Task: estimate the rev-vdW-DF2 with HSE06 band edges result for the point defect Au_i in zinc-blende boron monophosphide (#216) (chemical potentials referenced to the elemental phases) (remark: a lower state may be missing; not checked against measurements).
Answer: formation energy with Fermi level in mid gap 8.70 eV and most stable charge with Fermi level in mid gap 1 e

Q: What does PBEsol give for the point defect Mo_i in carbon (C) (#227) (ground-state configuration along the migration path) (remark: the same calculation in r2SCAN missed its lab check)?
A: The lowest principal value of the elastic dipole (positive if it expands the crystal) (charge 0) is 37.7 eV, the middle principal value of the elastic dipole (positive if it expands the crystal) (charge 0) is 54.1 eV and the highest principal value of the elastic dipole (positive if it expands the crystal) (charge 0) is 96.3 eV.

Task: estimate the HSE06-D3(BJ)//r²SCAN+rVV10 result for the reaction AlCH3(g) + H* → AlH(CH3)* (insertion in a surface bond) at a surface N atom on H-precovered InN(000-1) (H-covered to 0.75 monolayer, 1.30 nm² periodic surface cell) (remark: not checked against measurements).
Answer: activation barrier (from the adsorbed state) 2.02 eV, transition-state energy (relative to the separated reactants) -0.68 eV and reverse barrier 2.14 eV

Q: What does r²SCAN with HSE06 band edges give for the point defect S_Sb in Al8SbAs7 (#216) (alloy with an ordered atomic arrangement) (remark: this method missed its lab check)?
A: The highest stable charge is 1 e and the lowest stable charge is 0.00 e.

Task: estimate the r2SCAN result for a Si dangling-bond center (•Si≡N3) with its Si replaced by As near the interface between SiO2 and the underlying Si3N4 (in the amorphous Si3N4, 6.8 Å away from interface 1) (remark: one site in one model; shallow levels aren't counted).
Answer: stable charge with the Fermi level at the VBM of amorphous Si3N4 0.00 e and stable charge with the Fermi level at the CBM of amorphous Si3N4 -2 e

Q: What does transition-state theory on PBEsol with r²SCAN+rVV10's prefactor give for an individual Al adatom on a bare (-111)-oriented monoclinic HfO2 substrate (remark: the same calculation in r2SCAN+rVV10 missed its lab check on barriers)?
A: The rate per path of hopping in the easiest direction (25 °C) is 0.014 s⁻¹, the rate per path of hopping in the easiest direction (100 °C) is 13 s⁻¹, the rate per path of hopping in the easiest direction (250 °C) is 35000 s⁻¹ and the rate per path of hopping in the easiest direction (400 °C) is 2.8e+06 s⁻¹.

Task: estimate the r2SCAN result for an O atom (bonded to 4 Zn; 3.21 Å from the defect) at an O vacancy with one H 2.1 Å away (charge -1; as H on metal; the missing O was bonded to 1 In and 3 Zn; the metals nearest to the vacant site are Zn at 1.6 Å, Zn at 1.9 Å, In at 2.0 Å, Zn at 2.7 Å and Zn at 3.3 Å) in a-In–Ga–Zn–O with cation ratio In:Ga:Zn = 3:1:1 (remark: such values missed their lab check; a learned potential made the glass; it may ionize in a larger cell; metals trap two of the electrons, and in HSE06 such forms are almost never as stable as charge +1).
Answer: quadrupole coupling C_Q of ¹⁷O 1.99 MHz and field-gradient asymmetry η 0.70

Task: estimate the HSE06 on r²SCAN geometries result for an ordered alloy with Sb on 1 of 4 As sites in GaAs (F-43m) (neutral Ga4As3Sb cell of symmetry P-43m, in tension along [111], other stresses relaxed) (remark: not checked against measurements; a rough estimate, from a coarse k-mesh; earlier instabilities weren't tested).
Answer: ideal tensile strength (estimated at r2SCAN's peak strain) 11.7 GPa

Task: estimate the transition-state theory on RPBE//r²SCAN+rVV10 result for the ligand transfer F* + HCl → Cl* + HF, which hands Cl to a top Hf atom (originally bonded to 6 F) on amorphous form of HfOF2 (surface unit cell of 1.39 nm²) (remark: r2SCAN+rVV10 missed its lab check on barriers; one site of one small amorphous model; the barrier may be largely the molecule's release from another site).
Answer: log10 of the rate of crossing the barrier in s⁻¹ (from the gas at 1 Torr, per free site, 150 °C) -3.8, log10 of the rate of crossing the barrier in s⁻¹ (from the gas at 1 Torr, per free site, 250 °C) -2.6 and log10 of the rate of crossing the barrier in s⁻¹ (from the gas at 1 Torr, per free site, 350 °C) -1.8

Q: What does HSE06 give for Zr on Si's site next to interstitial O in alpha-quartz SiO2 (P3221) (charge -1, spin 1/2, about C1 symmetry, nucleus: Si with 4 O at 1.59 to 1.63 Å, 2.92 Å from the atom with the most spin)?
A: The net spin on the atom (in its Voronoi cell) is 0.000 electrons.

Q: What does r²SCAN+rVV10 give for the reaction Ge-H* + SiH3(NiPr2) → Ge-NiPr2* + SiH4 (ligand's swap with surface hydrogen) on H-passivated Ge(100)-(2×1), each dimer atom bonded to one H (surface cell area 1.28 nm²)?
A: The zero-point correction to the activation barrier (from the adsorbed state) is -0.02 eV, the zero-point correction to the transition-state energy (relative to the separated reactants) is -0.01 eV, the zero-point correction to the adsorption energy before reaction is 0.01 eV and the zero-point correction to the reaction energy (from the separated reactants to the separated products) is -0.08 eV.

Q: What does DD-r²SCAN give for the point defect Bi_Sn in rutile stannic oxide (minimum-energy configuration at every charge state) (remark: not checked against measurements)?
A: The relaxation volume (charge 0) is 8.7 Å³.

Task: estimate the HISS result for an S vacancy with added 2 H near the interface of amorphous SiO2 on monolayer MoS2 (1.5 Å into the monolayer MoS2 from interface 1) (remark: one site in one model; shallow levels aren't counted).
Answer: stable charge with the Fermi level at the VBM of monolayer MoS2 2 e and stable charge with the Fermi level at the CBM of monolayer MoS2 -1 e

Task: estimate the ωB97M-V//ωB97X-D3(BJ) result for the gas-phase protolysis Ni(CH2CHCH2)Cp + CH3CH(CH3)OH → Ni(CH3CH(CH3)O)Cp + CH3CHCH2.
Answer: Eckart tunneling factor at the highest transition state (100 °C, triplet path) 4.7, Eckart tunneling factor at the highest transition state (200 °C, triplet path) 2.5, Eckart tunneling factor at the highest transition state (300 °C, triplet path) 1.8 and Eckart tunneling factor at the highest transition state (400 °C, triplet path) 1.6

Q: What does LAK with a full core hole on r²SCAN geometries give for an O atom (neighbours In at 2.08 Å (which has 6 O), In at 2.09 Å (6 O), In at 2.16 Å (6 O)) in a-In–Ga–Zn–O with cation ratio In:Ga:Zn = 2:1:1 (defect-free quenched configuration #8, spectral broadening 1 eV, measured ZnO peak used as the energy calibration standard) (remark: such values missed their lab check; a learned potential made the glass)?
A: The onset of the O K-edge absorption (where the cross-section reaches 0.25 Mb) is 531.42 eV, the centroid of the O K-edge absorption (over 528 to 548 eV) is 538.07 eV, the peak energy of the O K-edge absorption (1st of 2 peaks) is 533.2 eV and the peak energy of the O K-edge absorption (2nd of 2 peaks) is 538.2 eV.

Q: What does r²SCAN on HSE06 geometries give for the (Sn_Si + Au_Si) complex in elemental silicon (Si) (charge +1, spin 1, about C3v symmetry, nucleus: Si with 4 Si at 2.35 to 2.36 Å, 7.72 Å from the atom with the most spin, mean of 6 alike) (remark: the ground state is unsure)?
A: The net spin on the atom (in its Voronoi cell) is 0.015 electrons.

Task: estimate the HISS result for defect complex of an oxygen vacancy and an added sulfur atom near the a-Al2O3/a-InGa3Zn2O8 heterointerface (in the amorphous Al2O3, 0.7 Å away from interface 1) (remark: one site in one model; shallow levels aren't counted; the passivant doesn't stay bonded at the defect; the defect moves or rebonds away from this site; includes a wider rearrangement of the stack; a more oxidized form may be more stable; its depth differs with its charge).
Answer: stable charge with the Fermi level at the VBM of amorphous InGa3Zn2O8 6 e

Task: estimate the r²SCAN-D4/SMD//B3LYP-D4 result for Si-Si bond cleavage in Si(SiH3)F2-SiH3 (a cluster model of silicon) by F⁻ in aqueous solution (1 further explicit water, etchant at 1 mol/L, associative path) (remark: this method missed its lab check; with so few waters the separated reactants lie too high, so the etchant seems too reactive).
Answer: Gibbs energy of the reactant complex relative to the separated reactants (25 °C) 25.9 kJ/mol, Gibbs energy of the first intermediate relative to the separated reactants (adduct, 25 °C) -54.8 kJ/mol, Gibbs energy of the second intermediate relative to the separated reactants (with the bond broken and a new group on the center, 25 °C) 6.3 kJ/mol and Gibbs energy of the product complex relative to the separated reactants (25 °C) -160.8 kJ/mol

Task: estimate the LAK on r²SCAN geometries result for a Ga atom (bonded to 5 O at 1.86 to 1.98 Å) in a-In–Ga–Zn–O with cation ratio In:Ga:Zn = 1:2:1 (no defects, quench #8) (remark: such values missed their lab check; a learned potential made the glass).
Answer: quadrupole coupling C_Q of ⁷¹Ga 11.7 MHz

Task: estimate the r²SCAN+rVV10 on rescaled rev-vdW-DF2 geometries result for Pd in place of one Mo atom 4.1 Å below the Si-terminated Mo3Si(110) surface (remark: the same calculation in rev-vdW-DF2 missed its lab check on pure metals).
Answer: substitution energy (Pd taken from solid Pd, Mo returned to solid Mo) 1.40 eV

Q: What does PBEsol at r²SCAN's lattice give for interstitial O next to interstitial O in β-Ga2O3 (C2/m) (charge 0, at a 3-fold site of O, C1 but nearly Cs symmetry)?
A: The bond length O-O (the 2nd shortest at the defect, 80-site cell, one k-point) is 1.464 Å and the bond length O-O (the shortest at the defect, 80-site cell, one k-point) is 1.462 Å.

Q: What does PW6B95-D3(BJ)//ωB97X-D3(BJ) give for the gas-phase ligand-exchange reaction HfH2(CH3O)2 + AlH3 → HfH3(CH3O) + AlH2(CH3O) (remark: not checked against measurements)?
A: The reaction enthalpy at 298 K is 68.7 kJ/mol.

Task: estimate the r²SCAN+rVV10 result for SiH2Cl2 on the bare (11-20) face of 4H-SiC (not dissociated, surface concentration 0.93E14 cm-2) (remark: at best metastable, as a reacted form is lower in r2SCAN+rVV10).
Answer: net Bader charge on the adsorbate -0.03 e and vacuum level shift on adsorption -0.43 eV

Task: estimate the r²SCAN + transition-state theory result for interstitial H in amorphous Sn-Zn-O with an Sn/Zn atomic ratio of 1/2 (simulation cell of 154 atoms, sample ID 3) (remark: a learned potential made the glass; the activation energy is too high, to judge by measurements on In-Ga-Zn oxides).
Answer: log10 of the defect's diffusivity in cm²/s (charge +1, at 100 °C) -16.3, log10 of the defect's diffusivity in cm²/s (charge +1, at 200 °C) -13.1, log10 of the defect's diffusivity in cm²/s (charge +1, at 300 °C) -11.1 and log10 of the defect's diffusivity in cm²/s (charge +1, at 400 °C) -9.7